DFT results

Task: estimate the DFT (r2SCAN) result for the (11-20) surface of BaOsFeO6 [P312] (10.2 Å film).
Answer: largest spin moment on one atom 3.800 μB

Q: What does DFT (r2SCAN) give for Li2EuGeS4 [I-42m]?
A: The largest spin moment on one atom is 6.911 μB.

Task: estimate the PBEsol+SOC result for Ba3Zn2NiO6 [C2].
Answer: largest spin moment on one atom 1.418 μB and largest orbital moment on one atom, in size 0.227 μB

Task: estimate the DFT (r2SCAN) result for the point defect Si_{O} in rocksalt BaO (doped with 12.5% silicon) (remark: doubtful).
Answer: largest spin moment on one atom 1.099 μB